Simulation summary

According to r²SCAN+rVV10, the reaction N-Zr(NEtMe)3* + NH3 + NH3 → N-Zr(NH2)(NEtMe)2* + HNEtMe + NH3 (co-reactant's ligand exchange; following N-H* + Zr(NEtMe)4 → N-Zr(NEtMe)3* + HNEtMe; the grafted Zr is bonded to one NH and one NH2 of the surface) on (0001) face of β-Si3N4 bearing 6.0 NH2 and 6.0 NH per 100 Å² (1.50 nm² cell) (remark: not checked against measurements; includes a rearrangement of the surface) has a joint adsorption energy of both molecules before reaction, negative if bound of -1.04 eV.
At the RPBE//r²SCAN+rVV10 level, the etch step (*O)SiF3 + HF(g) + NH3(g) → *OH + NH3(g) + SiF4(g) (HF breaking the last Si-O back bond, with NH3 as the proton's relay; once the site has reacted with 2 HF) on a-SiO2 with a free-OH surface coverage of 1.4 groups/nm² (at the Si that starts bonded to F at 1.56, F at 1.57, F at 1.58 and O at 1.59 Å, whose 1.59 Å bond breaks, 1.45 nm² cell) (remark: not checked against measurements; one patch of a glass that a learned potential made; one site of one small amorphous model; the surface is metastable, as it has a lower form) shows a pre-reaction coadsorption energy of the two molecules (negative values indicate binding) of -0.73 eV and a ΔE_rxn with reactants and products at infinite separation of -0.35 eV.
At the HSE06-D3(BJ)//r²SCAN+rVV10 level, the etch step (*GeH)(*Si)2Si(OH) + HF(g) + H2O(g) → (*GeH)(*Si)SiF(OH) + *SiH + H2O(g) (HF breaking the Si-Si back bond, with H2O as the proton's relay) on (OH + H)/Si0.5Ge0.5(100) (one Si–OH and one Ge–H per dimer, alternate sides of the row) (at the Si that starts bonded to O at 1.66, Si at 2.35, Si at 2.36 and Ge at 2.47 Å, whose 2.35 Å bond breaks, 1.22 nm² cell) (remark: not checked against measurements; one random arrangement of the alloy) shows a pre-reaction coadsorption energy of the two molecules (negative values indicate binding) of -1.22 eV and an E(separated products) − E(separated reactants) at the best site found of -0.81 eV.
According to rev-vdW-DF2//r²SCAN+rVV10, the etch step (*O)SiF3 + HF(g) + HF(g) → *OH + HF(g) + SiF4(g) (HF breaking the last Si-O back bond, with a second HF as the proton's relay; once the site has reacted with 2 HF; the site also has a dative bond to *NH2) on amorphous Si2N2O with 1.7 NH2, 3.4 OH and 3.4 NH per nm² (at the Si that starts bonded to F at 1.64, F at 1.64, F at 1.67, N at 1.75 and O at 1.77 Å, whose 1.77 Å bond breaks, 1.18 nm² cell) (remark: not checked against measurements; a proton is already shared or passed in the adsorbed state; one patch of a glass that a learned potential made; one site of one small amorphous model; other bonds change too; the reference surface relaxed to a lower form; the surface is metastable, as it has a lower form) has a pre-reaction coadsorption energy of the two molecules (negative values indicate binding) of -1.38 eV.
At the rev-vdW-DF2//r²SCAN+rVV10 level, the etch step (*Ge)2(*GeH)GeF + HF(g) + NH3(g) → (*Ge)2GeF2 + *GeH2 + NH3(g) (HF breaking the Ge-Ge dimer bond, with NH3 as the proton's relay) on hydrogen-passivated Ge(100)-2×1 surface with one hydrogen atom on each dimer atom (1.28 nm² cell) (remark: not checked against measurements) shows a pre-reaction coadsorption energy of the two molecules (negative values indicate binding) of -1.19 eV.
According to RPBE//r²SCAN+rVV10, the etch step (*Si)(*SiH)Si(OH)2 + H2O(g) + NH3(g) → (*Si)Si(OH)3 + *SiH2 + NH3(g) (H2O breaking the Si-Si chain bond, with NH3 as the proton's relay; once the site has reacted with 1 H2O) on slab of Si(110) whose top-layer atoms are each capped with one H (1.25 nm² cell) (remark: not checked against measurements) has a pre-reaction coadsorption energy of the two molecules (negative values indicate binding) of -0.43 eV.
According to RPBE//r²SCAN+rVV10, the etch step *Al + *NH + HCl(g) + H2O(g) → *Al-Cl + *NH-H + H2O(g) (HCl splitting its H-Cl bond over Al and NH, with H2O as the proton's relay) on AlN(10-10) passivated with a single OH on every outermost Al and a single H on every outermost N (0.93 nm² cell) (remark: not checked against measurements; the surface is metastable, as it has a lower form) has a pre-reaction coadsorption energy of the two molecules (negative values indicate binding) of -0.14 eV, a ΔE_rxn with reactants and products at infinite separation of 2.33 eV and a ΔE (separated reactants → adsorbed products) of 2.29 eV.